Calculated properties

Q: What does DD-PBE0 on HSE06 geometries give for a substitutional Bi impurity at the Si site (Bi_Si) in β-silicon nitride (charge 0, spin 1/2, about Cs symmetry, nucleus: Si with 4 N at 1.67 to 1.75 Å, 1.67 Å from the atom with the most spin, mean of 2 alike) (remark: this charge is never the stable one)?
A: The net spin within the atom's Voronoi cell is 0.005 electrons.

Q: What does rev-vdW-DF2//r²SCAN+rVV10 give for the removal of one surface atom as SiCl4(g) on initially bare Si(111), with adatoms and rest atoms (2×2), after adsorbing 3.9 HCl per nm² (1.53 nm² cell) (remark: not checked against measurements; a rebuilt layer, which a real surface needn't reach; an upper bound)?
A: The ΔE_rem (minimum over sites found, any ligands supplied by the surface) is 6.57 eV.

Q: What does r²SCAN+rVV10//rev-vdW-DF2 give for the reaction SiH2I2* → SiHI2* + H* on Si-terminated NbSi2(10-12) (remark: the same calculation in rev-vdW-DF2 missed its lab check; the barrier may be far too high, as the top wasn't joined to the reactant; it probably has a faster way to split; no saddle, as the path falls straight to the products; further bonds break past the saddle)?
A: The top of the proposed energy profile, with the gas-phase reactant as the zero of energy is -1.13 eV.

Task: estimate the HSE06 on r²SCAN geometries result for an extra Ag atom in hydrogenated amorphous silicon nitride (SiN:H) with 20% H (Fermi level at mid-gap) (remark: not checked against measurements; the glass is a bond-switching model; the guest binds to a flaw of the glass in some cells).
Answer: lowest-energy charge state 1 e